compound  space group  case  method  remark  result
Ru7PtNi2  P3m1  -  DFT-PBEsol  -  volume 13.0 Å³ per atom
Fr4NaAg3S4  C2/m  at 4 GPa  DFT-r2SCAN  -  mean electron effective mass 0.40 electron masses
Co5NiIn6  Cmmm  -  DFT-r2SCAN  -  volume 15.2 Å³ per atom
cubic Pb7SnSe8  No. 225  +1% biaxial strain in the (001) plane, other dimensions held  r²SCAN-L  -  energy relative to the unstrained cell 2.334 meV/atom; mean in-plane stress, positive in tension 1.282 GPa
monoclinic YCuSn2S4  No. 10  -  DFT-r2SCAN  doubtful  hole mass (harmonic mean over directions) 0.415 m_e
orthorhombic Ti2Rh2Co2ZnAl  No. 47  -  MACE-MPA-0 (machine-learned potential)  -  energy relative to the P-4m2 order 3.037 meV/atom
rhombohedral CoRh3P4S4  No. 146  -  PET-OMat-S (machine-learned potential)  without LO-TO splitting  highest zone-center phonon frequency 453 cm⁻¹
monoclinic BaCuMnSe3  No. 11  -  SevenNet-0 (machine-learned potential)  -  lowest optical phonon at the zone centre (negative if imaginary) 38.25 cm⁻¹